Crystal & Case & Method & Remark & Gibbs energy change ΔG for forming the prereaction complex from the separated reactants at 25 °C [kJ/mol] & Gibbs free energy change for forming the intermediate adduct from the separated reactants at 25 °C [kJ/mol] & ΔG(TS2, Si–O cleavage + 2 H transfers) vs. separated reactants at 25 °C [kJ/mol] & Product-complex free energy at 25 °C, referenced to the free reactants [kJ/mol] \\
\hline
HF cleavage of the Si-O bond of SiH(CH₃)₂-OSiH₃, a cluster model of a silylated oxide or low-k film, in water & associative attack at 1 molar etchant, with 3 more water molecules included explicitly & LC-ωPBE-D3(BJ)/SMD//B3LYP-D4 & this method missed its lab check & 28.7 & 83.6 & 87.0 & 25.2 \\